Computed values

formula, space group, system, theory, remark, result
Ca3Cu2O4Br2, "I4/mmm, No. 139", "2D slab, layer number N = 1", r2SCAN+D3(BJ), -, density of states within about 0.2 eV of the Fermi energy 0.139 states/eV per atom
AuCu2Zn, -, "thin film exposing the (110) face, film thickness ca. 9 Å, Miller indices {101} referred to the underlying tetragonal lattice", HSEsol, doubtful, density of states within about 0.2 eV of the Fermi energy 0.252 states/eV per atom
Ag5Al3, -, "thin film exposing the (100) face, t_film ≈ 9 Å, surface ∥ parent {103}_tet, Au replacing the outermost Ag", DFT-HSE06, -, density of states within about 0.2 eV of the Fermi energy 0.245 states/eV per atom
Zr2InN, -, "thin film exposing the (11-20) face, approximately 10 Å thick, indexed in the ordered unit cell, with Bi on the outermost In sites", DFT-HSE06, -, density of states within about 0.2 eV of the Fermi energy 0.371 states/eV per atom
TaRh2Zn, I4/mmm, -, BLYP, -, density of states within about 0.2 eV of the Fermi energy 0.327 states/eV per atom; average electron speed at the Fermi level 6.076 10⁵ m/s
Ta4FePt, "P4/mcc, No. 124", "(101) facet, 7.9 Å thick", DFT-PBEsol, -, density of states within about 0.2 eV of the Fermi energy 1.050 states/eV per atom
Ta4IrCo, "P4/mcc, No. 124", "(101) facet, 9.8 Å thick", optB86b-vdW, -, density of states within about 0.2 eV of the Fermi energy 1.012 states/eV per atom
IrRhIn2, Fm-3m, "(110) surface, 11.3 Å film", DFT-r2SCAN, -, density of states within about 0.2 eV of the Fermi energy 0.442 states/eV per atom
Mg2Rh2Al, "P4/mbm, No. 127", "(100) facet, 12.6 Å thick", DFT-r2SCAN, -, density of states within about 0.2 eV of the Fermi energy 0.387 states/eV per atom
Co2NiAl5, "I4mm, No. 107", "(100) facet, 9.9 Å thick", DFT-r2SCAN, -, density of states within about 0.2 eV of the Fermi energy 0.491 states/eV per atom
TaMo5, "P-3m1, No. 164", "(10-10) facet, 15.5 Å thick", MS0, doubtful, density of states within about 0.2 eV of the Fermi energy 0.656 states/eV per atom
Ta3Pd, Cmmm, -, DFT-HSE06, -, density of states within about 0.2 eV of the Fermi energy 0.775 states/eV per atom; average electron speed at the Fermi level 4.776 10⁵ m/s
Sr2MgPt2Sn3, "Cm, No. 8", "(010) facet, 4.4 Å thick", DFT-HSE06, -, density of states within about 0.2 eV of the Fermi energy 0.447 states/eV per atom
Zr2Ni4ZnAl, P-3m1, -, DFT-PBEsol, -, density of states within about 0.2 eV of the Fermi energy 0.700 states/eV per atom; isotropic shear modulus μ (Hill approximation) 59.89 GPa; Young's modulus (Voigt–Reuss–Hill average) 159.9 GPa; C11 248.8 GPa; C12 129.5 GPa; C13 113.0 GPa
ZrRhPdAl, "I-4m2, No. 119", -, AM05, -, density of states within about 0.2 eV of the Fermi energy 0.464 states/eV per atom; average electron speed at the Fermi level 2.410 10⁵ m/s
BaNiGa2, Cmcm, "(001) surface, 7.1 Å film", r2SCAN+rVV10, -, density of states within about 0.2 eV of the Fermi energy 0.564 states/eV per atom